DFT results

formula  symmetry  functional  remark  energy relative to the P-62m structure [meV/atom]
AgZn5  F-43m  WC  doubtful: it includes the strain energy of another functional's geometry  75.97